Simulation summary

Task: estimate the SevenNet-0 (machine-learned potential) result for B3N2P (No. 44) (remark: doubtful: it relaxed to a cell whose proportions differ from the given one's by over 8%).
Answer: ΔH_f -0.48 eV per atom

Q: What does PBEsol give for Br5ClTl6 (No. 12)?
A: The ΔH_f is -0.90 eV per atom.

Q: What does PBE give for HfN3NbZr (No. 44)?
A: The ΔH_f is -1.62 eV per atom.

Q: What does PBE give for N3Ti2Zr (No. 164)?
A: The ΔH_f is -1.69 eV per atom.

Q: What does PBE give for cubic perovskite calcium hafnium oxide?
A: The ΔH_f is -3.30 eV per atom.
Experiment gives CaHfO3 (Pnma) a formation enthalpy of -425.1 kcal/mol (298 K).

Task: estimate the PBEsol result for La4P2Te3 (P-6m2).
Answer: ΔH_f -0.94 eV per atom

Task: estimate the PBE result for RhCo (P3m1) (remark: doubtful: it includes the strain energy of another functional's geometry).
Answer: ΔH_f 0.09 eV per atom

Q: What does PBEsol give for CdHf2MgO6 (No. 31)?
A: The ΔH_f is -2.92 eV per atom.

Task: estimate the optB88-vdW result for Bi3GeS7Sb (No. 156).
Answer: ΔH_f -0.47 eV per atom

Q: What does PET-MAD-S 1.6 (machine-learned potential) give for In4NSb3 (Cm)?
A: The ΔH_f is -0.02 eV per atom.

Q: What does PBEsol give for Ir2PtNiGe4 (Pm)?
A: The ΔH_f is -0.41 eV per atom.

Task: estimate the WC result for NiAs-type chromium(II) telluride (remark: doubtful: it includes the strain energy of another functional's geometry).
Answer: ΔH_f -0.02 eV per atom

Task: estimate the SevenNet-0 (machine-learned potential) result for Sc6BN7 (C2/m).
Answer: ΔH_f -1.40 eV per atom

Task: estimate the LDA result for BiGe2InS5 (No. 156) (remark: doubtful: it includes the strain energy of another functional's geometry).
Answer: ΔH_f -0.42 eV per atom

Task: estimate the r2SCAN result for Ag5AlY2 (No. 166) (remark: doubtful: it includes the strain energy of another functional's geometry).
Answer: ΔH_f -0.28 eV per atom

Q: What does PBEsol give for N8SiTi5 (No. 216) (remark: doubtful: it includes the strain energy of another functional's geometry)?
A: The ΔH_f is -1.45 eV per atom.

Task: estimate the SevenNet-l3i5+D3(BJ) (machine-learned potential) result for titanium orthosilicate (No. 216).
Answer: ΔH_f -2.84 eV per atom

Task: estimate the r2SCAN result for RbPbI2Br (Pmmm) (started as P21/m) (remark: doubtful: it includes the strain energy of another functional's geometry).
Answer: ΔH_f -1.31 eV per atom

Task: estimate the PET-OMAD-S (machine-learned potential) result for Ga7P2As5 (R3m).
Answer: ΔH_f -0.33 eV per atom

Task: estimate the PBE+U result for Ca3Fe2Ge4O14 (No. 150).
Answer: ΔH_f -2.39 eV per atom

Task: estimate the PBE+U result for Li16EuAl12 (I-43m).
Answer: ΔH_f -0.12 eV per atom

Q: What does PBE give for LaO6Sc2Y (No. 164)?
A: The ΔH_f is -3.51 eV per atom.

Task: estimate the BLYP result for AuCs2F6Pt (No. 225) (remark: doubtful: it includes the strain energy of another functional's geometry).
Answer: ΔH_f -1.83 eV per atom

Q: What does PBE give for AgPt2AsO4 (Immm)?
A: The ΔH_f is -0.13 eV per atom.

Task: estimate the PBEsol+D3(BJ) result for Ga2InSb3 (No. 156).
Answer: ΔH_f -0.03 eV per atom

Task: estimate the PBE+U result for Au2MnSiO4 (Pc).
Answer: ΔH_f -1.68 eV per atom

Task: estimate the PBE+U result for Gd3GaSb3 (Cmce).
Answer: ΔH_f -0.74 eV per atom

Q: What does PBE give for BiHgO2 (No. 194)?
A: The ΔH_f is -0.61 eV per atom.

Q: What does PET-OMat-S (machine-learned potential) give for CdPb4S5 (No. 187)?
A: The ΔH_f is -0.45 eV per atom.

Q: What does MACE-MPA-0 (machine-learned potential) give for BeSeTeZn (No. 156)?
A: The ΔH_f is -0.48 eV per atom.

Q: What does PBEsol give for IrPdRe6 (No. 187)?
A: The ΔH_f is -0.16 eV per atom.

Task: estimate the PBEsol result for CN2Zr3 (No. 164).
Answer: ΔH_f -1.65 eV per atom